Calculated properties

crystal	space group	system	experimental value	functional	remark	result
MgTl2CoF6	Fm-3m	-	-	hybrid DFT (HSE06)	-	largest atomic spin magnetic moment 2.784 μ_B
AlB3P3As	Pm	arsenic-site tellurium (TeAs), 1 in 8	-	SCAN+rVV10	-	computed widest gap in the density of states around E_F 0.470 eV; computed occupied-unoccupied gap 0.000 eV
In2Ga2TeS3	Fmm2	-	-	MACE-MPA-0 (machine-learned potential)	-	highest phonon frequency at q = 0 for the cell used in the calculation 336.0 1/cm
Hf2AsP	R-3m	(10-10) surface, 5.3 Å film	-	DFT (PBEsol)	-	work function Φ 4.13 eV
Ba2Zn	I4/mmm	(110) surface plane, 14.3 Å film	-	DFT (r2SCAN)	-	nearest-neighbor distance averaged over all atoms 3.400 angstrom; slab thickness between the outermost nuclei 11.73 angstrom; minimum interatomic distance 3.337 angstrom
ZrFe2OsB2	Cmmm	-	-	DFT (PBEsol)	-	theoretical density 10.32 g cm⁻³; nearest-neighbor distance averaged over all atoms 2.217 angstrom; lattice constant a 4.930 angstrom; unit-cell edge length b 8.978 angstrom; unit-cell edge length c 3.016 angstrom; average distance between Fe and its 4 nearest neighbours 2.057 angstrom
TiRh4Zn2Ge	P4/mmm	germanium-site silicon (SiGe), 1 in 4	-	DFT (r2SCAN)	-	lattice constant a 4.205 angstrom; unit-cell edge length c 6.116 angstrom; average of the 8 shortest interatomic distances from the doping site 2.546 angstrom; change in cell volume per atom -0.571 %
SbAsTe3	Pnma	Si substituting for As, 1 in 8	-	r²SCAN+D3(BJ)	-	lattice constant a 10.17 angstrom; unit-cell edge length b 4.116 angstrom; unit-cell edge length c 14.94 angstrom; average of the 6 shortest interatomic distances from the doping site 2.800 angstrom; change in cell volume per atom -0.633 %
RbKSe5	Cm	neutral K vacancy, 28-atom cell, from the pure elements	-	r²SCAN+D3(BJ)	-	defect formation energy 3.24 eV
YAu2Ga2	I4/mmm	neutral antisite yttrium on the gallium sublattice (YGa), 25-atom cell, from the pure elements	-	DFT (PBEsol)	-	defect formation energy 0.15 eV
TiNb2Mo3	Amm2	(110) surface plane, 7.8 Å film	-	DFT (r2SCAN)	-	nearest-neighbor distance averaged over all atoms 2.598 angstrom; slab thickness between the outermost nuclei 6.363 angstrom; minimum interatomic distance 2.475 angstrom
Sr3Ru4Sn4	I-43m	-	-	hybrid DFT (HSE06)	-	Poisson's ratio from the Hill-averaged bulk and shear moduli 0.303
Hf4Ir3RhCo4Ga4	P-43m	-	-	DFT (r2SCAN)	doubtful: it includes the strain energy of another functional's geometry	mixing energy relative to HfRhCoGa and HfIrCoGa in the F-43m structure -1.158 meV atom⁻¹
Y2CuAl3	P3m1	(11-20) surface plane, 6.6 Å film	-	hybrid DFT (HSE06)	doubtful: it includes the strain energy of another functional's geometry	specific surface energy 1.36 J/m2
RbTeF6	-	thin (11-20)-oriented layer, about 8 Å thick (on the ordered crystal's own axes), with Br for the outermost F	-	DFT-LDA	-	work function Φ 7.02 eV
TiPdNiSn	F-43m	-	-	r²SCAN-L	-	electronic DOS in a window of about ±0.2 eV centered on the Fermi energy 0.637 states/eV per atom; average electron speed at the Fermi level 3.248 10⁵ m/s
Mg2Hg3Zn2Te7	Cm	-	-	DFT (PBEsol)	-	VRH shear modulus G 15.21 GPa; E_Hill 40.70 GPa; Poisson's ratio from the Hill-averaged bulk and shear moduli 0.338
rock salt CdS	-	cadmium-site gadolinium (GdCd), 1 in 16	undoped CdS (phase not stated): band gap = 2.4 eV (bulk crystal)	HISS	-	computed widest gap in the density of states around E_F 1.645 eV; computed occupied-unoccupied gap 0.000 eV
TiSnPt2S8	P2/m	Nb substituting for Pt (site 1 of 2), 1 in 4	-	hybrid DFT (HSE06)	doubtful: it includes the strain energy of another functional's geometry	energy of substitution -1.22 eV
Cd5SSe2Te2	Cm	(010) surface plane, 8.8 Å film	-	DFT (r2SCAN)	-	valence band maximum below the vacuum level 5.81 eV
MnCdAl4O8	F-43m	-	-	TM	-	mean atomic volume 10.2 Å3/atom
TiVW	P4/nmm	(100) surface plane, 9.3 Å film	-	DFT (r2SCAN)	-	specific surface energy 2.61 J/m2
RbMgBi	P4/nmm	Sb substituting for Bi, 1 in 8	-	hybrid DFT (HSE06)	-	computed widest gap in the density of states around E_F 0.977 eV; computed occupied-unoccupied gap 0.977 eV
Pt7Ag5	Pmm2	Au substituting for Pt (site 1 of 5), 1 in 21	-	r²SCAN+SOC	-	electronic DOS in a window of about ±0.4 eV centered on the Fermi energy 0.648 states/eV per atom
Mo2VSe5Te	Cm	sheet, 1 layer	-	DFT-LDA	doubtful	work function Φ 5.48 eV
Pd3AuBi2Sb6	R-3	(0001) surface plane, 7.4 Å film	-	r²SCAN+SOC	-	work function Φ 4.02 eV
WFe4Zn	F-43m	iron-site gold (AuFe), 1 in 16	-	DFT (r2SCAN)	-	electronic DOS in a window of about ±0.4 eV centered on the Fermi energy 0.646 states/eV per atom; spin polarization near the Fermi level 1.35 %; net μ_spin per cell 31.15 μ_B; largest atomic spin magnetic moment 2.544 μ_B
Zn2Si3O8	C2/m	neutral silicon self-interstitial (Si_i), 39-atom cell	-	DD-r²SCANH	-	computed widest gap in the density of states around E_F 4.061 eV; computed occupied-unoccupied gap 4.061 eV
In2S2Se	R-3m	two-dimensional structure, 1 layer	-	r²SCAN+D4	-	hole effective mass (harmonic mean over directions) 0.527 mₑ
BaCu4As2	R-3m	S substituting for As, 1 in 8	-	hybrid DFT (HSE06)	-	electronic DOS in a window of about ±0.4 eV centered on the Fermi energy 0.152 states/eV per atom
Mg3Cd3Zn2S8	P-4	neutral zinc-site vacancy (VZn) (site 2 of 2), 32-atom cell, from the pure elements	-	DFT (PBEsol)	doubtful	defect formation energy 4.67 eV
LaY3HfZr3O14	R-3m	-	-	SevenNet-0 (machine-learned potential)	-	elastic constant C44 84.99 GPa; highest phonon frequency at q = 0 for the cell used in the calculation 762.2 1/cm; mixing energy relative to LaY3Hf4O14 and LaY3Zr4O14 in the R-3m structure -1.001 meV atom⁻¹; Poisson's ratio from the Hill-averaged bulk and shear moduli 0.287; longitudinal wave speed c_L in a polycrystal 6.714 km s⁻¹; polycrystalline transverse sound velocity 3.671 km s⁻¹